{"formula": "twin boundary on (31-41) in hcp Hf", "xc": "RPBE", "remark": "not checked against measurements", "work of separation, W_sep [J/m^2]": 2.78}
{"formula": "amorphous oxide with a metal composition of In:Ga:Zn = 3:1:1", "case": "H atom (neighbours In at 1.84 Å (which has 5 O); nearest O at 2.74 and 2.79 Å; H at 2.05 Å) at an O vacancy holding two H (charge +2; as one H on metal and a hydroxyl; the missing O was bonded to 4 In; nearest metals In at 2.1 Å, In at 2.5 Å, In at 2.6 Å, In at 3.1 Å and In at 3.7 Å)", "xc": "LAK on r2SCAN geometries", "remark": "such values missed their lab check, which had only other elements; a learned potential made the glass", "²H C_Q [MHz]": 0.039, "electric-field-gradient (EFG) asymmetry η": 0.20}
{"formula": "α-cristobalite SiO2(101) surface with 4.9 single silanol groups/nm²", "case": "reaction Al-O-H* + ZrCl4 → Al-O-ZrCl3* + HCl (next cycle's ligand exchange; following O-H* + AlMe3 → O-AlMe2* + CH4 and then O-AlMe2* + H2O → O-AlMe(OH)* + CH4 and then O-AlMe(OH)* + H2O → O-Al(OH)2* + CH4; the grafted Al is bonded to one O and one OH of the surface), 1.63 nm² cell", "xc": "r2SCAN+rVV10", "remark": "the starting surface has a lower form", "E_HOMO (slab, vs. vacuum, before reaction) [eV]": -7.56, "E_LUMO of the slab vs. vacuum (before the step) [eV]": -1.39, "change in outward electric dipole moment per cell on forming the activated complex from the unreacted surface [e Å]": -0.49}
{"formula": "MoCl4(ads) on CO-precovered Mo(321) with a CO areal density of 7.2 × 10^14 cm⁻²", "case": "1.11 nm² cell", "xc": "optB88-vdW//rev-vdW-DF2", "remark": "the same calculation in rev-vdW-DF2 missed its lab check on clean surfaces; the layer rearranges into a higher form than its reference, and a lower one may exist", "binding energy to the surface (negative if bound) [eV]": -3.80}
{"formula": "β-Si3N4(0001) with NH2 and NH coverages of 6.0 and 6.0 nm⁻²", "case": "band of the symmetric B-H stretch of BH2 bonded to B and N (2 modes per cell) at the reacting site after the step N-H* + B2H6 → N-B2H5* + H2, 1.5 nm² cell", "xc": "PBEsol", "remark": "such values missed their lab check in r2SCAN+rVV10; the product may have lower forms", "intensity-weighted band centre (harmonic) [1/cm]": 2456}
{"formula": "2H-AlN", "case": "Ga–Ti complex (Ga_{Al}–Ti_{Al}), charge +1, atom: N with 2 Al at 1.91 Å, 1 Ti at 1.92 Å and 1 Ga at 1.99 Å, 1.9 Å from the defect", "xc": "r2SCAN ΔSCF", "remark": "such values missed their lab check", "change in nitrogen 1s binding energy from its perfect-crystal value [eV]": 0.84, "initial-state contribution to the N 1s core-level shift relative to the perfect crystal [eV]": 1.27, "final-state contribution to the N 1s core-level shift relative to the perfect crystal [eV]": -0.43}
{"formula": "alpha-Al2O3", "sg": "R-3c", "case": "F on O's site next to Hf on Al's site, charge +1, spin 1/2, about C1 symmetry, nucleus: Al with 6 O at 1.84 to 2.00 Å, 3.61 Å from the atom with the most spin", "xc": "DD-PBE0 on HSE06 geometries", "quadrupole coupling constant C_Q(²⁷Al) [MHz]": -4.19, "net unpaired spin inside the atomic Voronoi polyhedron [electrons]": 0.004}
{"formula": "4H-SiC", "sg": "P63mc", "case": "P on Si's site next to interstitial O, 4H polytype, charge -1, Cs symmetry, local vibrational mode: the highest of 5, mostly of atoms other than the defect's O and P, in a phonon gap", "xc": "PBEsol at r2SCAN's lattice", "remark": "its lab check passed, but had no case like this", "ω_harm [1/cm]": 697}
{"formula": "amorphous indium gallium oxide (In:Ga = 1:1 in atomic ratio) with interstitial oxygen", "case": "at a site where it rests at charge 0 as a peroxide ion, with O bonded to Ga at 2.00 Å, In at 2.16 Å, and O bonded to In at 2.22 Å, In at 2.34 Å, In at 2.53 Å, Fermi level at the conduction band minimum, against ½O2", "xc": "HSE06", "remark": "a learned potential made the glass; not checked against measurements, and a related check on crystals missed; a single hole may be bound too weakly; one site in one model; includes a lasting rearrangement of the glass", "formation energy of the defect in the -1 charge state [eV]": 0.48}
{"formula": "monoclinic ZrO2", "sg": "No. 14", "case": "N interstitial, net spin 1 μB at charge -2 and 0 μB at charge -3", "xc": "HISS", "remark": "one charge is never the lowest (negative U); such values missed their lab check", "vertical transition energy for radiative electron capture, initial charge state -2 [eV]": 0.74, "E_abs for electron photoemission to the conduction band from q = -3 (vertical) [eV]": 4.50}
{"formula": "MoP(PF3)4/β-Mo2N(001) (mixed Mo/N termination)", "xc": "rev-vdW-DF2", "remark": "a pose with a barely broken bond is lower; some starts fell apart, so it may be short-lived", "net charge of the adsorbed species by Bader analysis [e]": -1.27, "work function shift on adsorption at 1 adsorbate per 1.62 nm² [eV]": 0.69, "highest harmonic vibrational frequency of the adsorbate [1/cm]": 855}
{"formula": "amorphous In-Ga-Zn oxide (In:Ga:Zn = 1:4:1)", "case": "O atom (bonded to 1 In and 2 Ga at 1.79 to 2.11 Å), defect-free, quenched sample 3", "xc": "LAK on r2SCAN geometries", "remark": "such values missed their lab check; a learned potential made the glass", "C_Q(¹⁷O) [MHz]": 3.99}
{"formula": "bare Rh(111)", "case": "gain peak (mostly the antisymmetric deformation of CH3 bonded to N) in the infrared difference spectrum (after less before, reacting groups only, field normal to the surface, 20 cm-1 line width) of the step SiMe3(NMe2) → SiMe3* + NMe2*, 1.0 nm² cell", "xc": "r2SCAN+rVV10", "remark": "not checked against measurements; the product may have lower forms", "increase in I_IR per cell, reported as one line of the same peak amplitude [km/mol]": 1.7}
{"formula": "Cu", "sg": "No. 225", "case": "interstitial O paired with V substituting for Cu, 108-site supercell, 1.76 Å apart, sharing 3 host neighbours, O beside 3 Cu", "xc": "r2SCAN", "change in total relaxation volume on association of the two defects [Å³]": 1.7, "maximum displacement d_max of the host atoms [Å]": 0.37, "net Bader charge of vanadium [e]": 1.22, "shortest V-Cu interatomic distance [Å]": 2.58, "V off-site displacement [Å]": 0.02, "net Bader charge of oxygen [e]": -1.07}
{"formula": "amorphous oxide with a metal composition of In:Ga:Zn = 3:2:1", "case": "In atom (bonded to 5 O; to 6 O without the defect; 2.24 Å from the defect) at an O vacancy (charge +2; the missing O was bonded to 4 In; nearest metals In at 2.2 Å, In at 2.4 Å, In at 2.5 Å, In at 2.5 Å and In at 3.0 Å)", "xc": "r2SCAN", "remark": "not checked against measurements; a learned potential made the glass; without the cell's charged background, about 0.2 eV higher per unit of positive charge; with the core hole its sign may differ", "initial-state In 1s core-level binding energy shift relative to the In average in the defect-free film [eV]": -0.20, "In 1s binding energy shift in the initial-state approximation, relative to the same atom without the defect [eV]": 0.26}
{"formula": "hydroxyl-covered monoclinic HfO2(-111) with OH densities of 2.3 nm⁻² (terminal) and 2.3 nm⁻² (bridging)", "case": "surface O atom (bonded to 2 Hf, and to C of the adsorbate; 0.7 Å below the adsorbate-free surface's top heavy atom) beside intact adsorbed Co(CO)3(NO), coverage 0.76 per nm²", "xc": "PBEsol ΔSCF on r2SCAN+rVV10 geometries", "remark": "its lab check passed, but had no case like this; a bond of the surface opens", "O 1s core ionization energy (relative to the vacuum level of the surface with no adsorbate, calibrated using one experimental peak) [eV]": 536.84, "O 1s binding energy shift relative to the substrate peak [eV]": 1.49}
{"formula": "clean W(110) surface", "case": "C atom (bonded to 3 H and N; C-N 1.46 Å; one of 4 alike) of intact adsorbed Sn(NMe2)4, coverage 0.88 per nm²", "xc": "PBEsol ΔSCF on r2SCAN+rVV10 geometries", "remark": "its lab check passed, but had no case like this; at best metastable, as a reacted form is lower", "C 1s core-level binding energy relative to E_F (calibrated against one experimental peak) [eV]": 285.15}
{"formula": "beta-Ga2O3", "case": "Na on the Ga site, on the Ga site with 6 O neighbours at a mean 2.00 Å, net spin 2 μB at charge +2 and 1 μB at charge +1", "xc": "HSE06", "remark": "such barriers missed their lab check, and real ones can be far lower", "Marcus activation energy for electron capture by the defect in charge state +2 [eV]": 1.54}
{"formula": "otherwise adsorbate-free GaAs(110) surface", "case": "reaction CH3* → CH2* + H* (decomposition of an adsorbed fragment; the group's H moves to a surface Ga atom that is two bonds from its site, and its C atom bonds to a surface As atom that is bonded to its site) at two bonded surface atoms (Ga-CH3 and As-H), 1.35 nm² cell", "xc": "r2SCAN+rVV10", "TS distance between the H and Ga atoms that become bonded [Å]": 1.64, "TS distance between the C and As atoms that become bonded [Å]": 2.97, "R(C-H) in the transition-state geometry, bond broken [Å]": 2.11, "lower bound on the imaginary frequency of the transition state [1/cm]": 793}
{"formula": "interstitial Ag atom in amorphous SiOC with 9% C and no H", "case": "charge +1, mean over cells", "xc": "HSE06 on r2SCAN geometries", "remark": "not checked against measurements; the glass is a bond-switching model", "migration barrier over 10 Å from the lowest-energy site [eV]": 0.52}
{"formula": "amorphous In-Zn oxide (In:Zn = 1:1)", "case": "O atom (bonded to 2 In and 2 Zn; 3.68 Å from the defect) at interstitial H (charge +1; as a hydroxyl; nearest metals Zn at 2.3 Å, Zn at 2.3 Å, Zn at 2.6 Å, Zn at 2.9 Å and In at 3.0 Å)", "xc": "LAK on r2SCAN geometries", "remark": "such values missed their lab check; a learned potential made the glass", "C_Q(¹⁷O) [MHz]": -2.11}
{"formula": "Ga dangling bond (backed by two As and one O) with added NH2 near the interface of Al2O3 on cation-terminated In0.5Ga0.5As(001)", "case": "0.4 Å into the In0.5Ga0.5As from interface 1, the upper cation-terminated (001) face of In0.5Ga0.5As against Al2O3", "xc": "r2SCAN", "remark": "one site in one model; shallow levels aren't counted; a lower structure may be missing", "charge state stable throughout the band gap of In0.5Ga0.5As [e]": 0.00}
{"formula": "gas-phase ligand transfer Hf(N(CH3)2)4 + Al(CH3)3 -> Hf(N(CH3)2)3(CH3) + Al(N(CH3)2)(CH3)2", "xc": "PW6B95-D3(BJ)//ωB97X-D3(BJ)", "remark": "not checked against measurements", "ΔH_rxn at 298 K [kJ mol⁻¹]": 2.6}
{"formula": "a-In-Zn-O (cation ratio In:Zn = 2:1)", "case": "In atom (bonded to 5 O; 3.76 Å from the defect) at an O vacancy holding one H (charge +1; as H on metal; the missing O was bonded to 2 In and 2 Zn; nearest metals Zn at 1.8 Å, Zn at 2.0 Å, In at 2.1 Å, In at 3.0 Å and In at 3.7 Å)", "xc": "LAK on r2SCAN geometries", "remark": "such values missed their lab check, which had only other elements; a learned potential made the glass; includes a lasting rearrangement of the glass", "¹¹⁵In nuclear quadrupole coupling constant (C_Q) [MHz]": 125}
{"formula": "F out-diffusion at the Al-terminated θ-CuAl2(001) surface", "case": "the most weakly bound atom of an adsorbed layer of 9.6 F atoms/nm² (7 per cell), with the others left on the surface, from its most stable site up to 2.15 Å deep to that on the surface", "xc": "rev-vdW-DF2", "remark": "not checked against measurements; the layer reconstructs the surface, and other reconstructions may be lower; a whole plane shifted sideways, so it may depend on the slab's size; metastable, as a structure with a displaced host atom lies lower; the saddle leads to a state with a displaced host atom", "overall classical barrier height (ZPE excluded) [eV]": 0.35, "ΔZPE‡ [eV]": -0.01}
{"formula": "gaseous HfF", "case": "name: hafnium monofluoride", "xc": "binary-encounter-Bethe (BEB) theory on G0W0 levels//ωB97X-D3(BJ)", "remark": "not checked against measurements", "electron-impact total ionization cross section (TICS) at 50 eV [Å²]": 7.28, "electron-impact total ionization cross section (TICS) at 70 eV [Å²]": 7.25, "electron-impact total ionization cross section (TICS) at 100 eV [Å²]": 6.83, "electron-impact total ionization cross section (TICS) at 200 eV [Å²]": 5.33, "electron-impact total ionization cross section (TICS) at 500 eV [Å²]": 3.15, "electron-impact total ionization cross section (TICS) at 1000 eV [Å²]": 1.92}
{"formula": "NiAl", "sg": "No. 221", "case": "F randomly substituted for Ni, 2.8 per 100 lattice sites, or 6% of the Ni sites", "xc": "PBEsol", "remark": "many defects may have changed form on relaxing", "smallest nearest-neighbour separation between fluorine atoms [Å]": 2.20, "minimum F–Ni nearest-neighbor distance [Å]": 2.41, "minimum F–Al nearest-neighbor distance [Å]": 1.87, "smallest nearest-neighbour separation between nickel atoms [Å]": 2.68, "minimum Ni–Al nearest-neighbor distance [Å]": 2.34, "smallest nearest-neighbour separation between aluminum atoms [Å]": 2.71}
{"formula": "HfN", "sg": "Fm-3m", "case": "Sn on Hf's site", "xc": "r2SCAN", "net Bader charge of tin [e]": 1.72, "local magnetic moment on Sn [μB]": 0, "relaxation volume ΔV_rel [Å³]": 4.6, "shortest Sn-N interatomic distance [Å]": 2.27}
{"formula": "HfZrO4", "sg": "No. 7", "case": "N–Y complex (N_{O}–Y_{Hf}), polar orthorhombic phase, Hf and Zr in alternate (001) planes, charge +3, spin 1/2, on the O site with 2 Hf and 1 Zr at a mean 2.11 Å, about C1 symmetry, nucleus: O with 1 N at 1.35 Å, 1 Hf at 2.23 Å, 1 Zr at 2.34 Å and 1 Y at 2.45 Å, 1.35 Å from the atom with the most spin", "xc": "PBEsol on HSE06 geometries", "¹⁷O isotropic hyperfine coupling constant [MHz]": -10.3, "¹⁷O anisotropic HFCC A_aniso (A∥ = A_iso + 2A_aniso) [MHz]": -23.3, "¹⁷O quadrupole coupling constant [MHz]": -11.2, "net unpaired spin inside the atomic Voronoi polyhedron [electrons]": 0.136}
{"formula": "B4 ZnO", "case": "Ag–Na complex (Ag_{Zn}–Na_{Zn}), in its lowest form at each charge", "xc": "DD-r2SCAN", "remark": "not checked against measurements", "transition level ε(0/-) measured from the VBM [eV]": 1.06, "rate of change with pressure of E_T − E_V for the (0/-1) level [meV/GPa]": -7, "linear pressure coefficient of E_CBM − ε(0/-1) [meV/GPa]": 23}
{"formula": "amorphous InGaZnO4 (cooled at 3 K/ps)", "case": "In atom (neighbours O at 2.05, 2.11, 2.16, 2.16 and 2.36 Å; nearest metal Ga at 3.03 Å), defect-free, quenched sample 6", "xc": "r2SCAN", "remark": "not checked against measurements; a learned potential made the glass", "initial-state In 1s core-level binding energy shift relative to the In average in the defect-free film [eV]": 0.34}
{"formula": "clean rutile TiO2 (110) surface", "case": "ordered monolayer of the phosphonic acid C11H25O3P (R-PO(OH)2 → RPO3H* + H*, R = undecyl, H* on a surface anion), 2.61 molecules per nm², 1 per cell", "xc": "rev-vdW-DF2", "remark": "this kind of calculation missed its lab check; sensitive to the slab's thickness; such changes were mostly too negative", "ΔWF upon coating (vacuum-level offset, band bending not included) [eV]": -1.11}